- Mg-doped polar orthorhombic Hf0.5Zr0.5O2 (Pca2₁) with Mg on 3.12% of cation sites and charge-compensating vacancies on 1.56% of O sites, stress-free boundary conditions, one quasirandom Zr16Hf15MgO63 simulation cell, whole-cell polarization switching that swaps polar and spacer layers: r²SCAN (remark: not checked against measurements; another path to the same state is lower) energy barrier for polarization reversal 76.6 meV per formula unit